clean NiAl(110) slab, surface Al atom (bonded to 6 Ni and 4 Al, and to C of the adsorbate; level with the adsorbate-free surface's top heavy atom; one of 2 alike) beside intact adsorbed CF, coverage 1.08 per nm²
functional: PBEsol ΔSCF on r2SCAN+rVV10 geometries
remark: its lab check passed, but had no case like this; at best metastable, as a reacted form is lower
Al 2p3/2 binding energy shift relative to the substrate peak: 0.13 eV

bare RuAl(110), surface Al atom (bonded to 6 Ru and 4 Al, and to Ru of the adsorbate; level with the adsorbate-free surface's top heavy atom; one of 2 alike) beside reacted Ru(EtCp)2 (split into C14H17Ru (on Al and Ru) and H (on Ru)), coverage 1.00 per nm²
functional: r2SCAN ΔSCF on r2SCAN+rVV10 geometries
remark: its lab check passed, but had no case like this; other products may be lower
Al 2p3/2 binding energy shift relative to the substrate peak: 0.45 eV
initial-state contribution to the Al 2p3/2 core-level shift relative to the substrate peak: 0.53 eV
core-hole screening contribution to the Al 2p3/2 BE shift relative to the substrate signal: -0.08 eV